Computed values

[r²SCAN (VASP)] silver (Ag) (Fm-3m, no. 225), Ga_Ag at the (111) CTB (remark: this method missed its lab check): Δγ per 1% of sites (dilute random solution estimate) = -0.6 mJ/m²